First-principles data

* tetragonal Ga2AlN3 in P-4m2, neutral gallium vacancy (VGa) (site 3 of 3), 48-atom simulation cell: PBEsol total magnetic moment per cell 3 μ_B, largest on-site spin moment 0.509 μ_B
* Nb2CSe2, phosphorus on the carbon site (PC) in a sheet, site fraction 1/9: HSE06 (remark: doubtful: the cells may differ in a second way, such as a distortion that only some of them made, so their differences needn't come from the stated change) DOS near EF (about ±0.4 eV) 0.146 states/eV per atom
* 2H-YCuO2 in P63/mmc: GW (G0W0@r²SCAN) calculated maximum gap around the Fermi energy 3.709 eV, calculated HOMO-LUMO gap 3.709 eV [measured: YCuO2 (phase not stated): optical gap 3.5 eV]
* tetragonal Y4ZnSe3 in I4/mmm, neutral yttrium vacancy (VY) (next to 5 Se and 1 Zn), relative to the pure elements, supercell of 32 atoms: PBEsol defect formation energy 2.48 eV